DFT results

With r2SCAN, we obtain for a substitutional phosphorus impurity at the oxygen site in alpha-Ga₂O₃ [R-3c] (charge state +5, P relaxed off-center, resembling an interstitial–vacancy pair) a distance of the phosphorus atom from its nominal lattice position of 1.36 Å.